DFT results

Compound  Space group  System  Method  Theoretical bandgap [eV]
cuprite-type Au₂O  -  NM calculation  HSE06  1.10
Mg2ZnSeS2  Cmc21  -  r²SCAN  3.38
SrBi₂Te₄  Pnma, no. 62  -  HSE06  1.33
BiSc7Al24N32  Cm  no spin  r2SCANh  1.80